According to r2SCAN+rVV10, KOH·H2O (Pmm2) has a computed E<sub>g</sub> (direct) of 4.43 eV.
According to HSE, 2H delafossite CuAlO<sub>2</sub> has a computed E<sub>gap</sub> of 3.50 eV.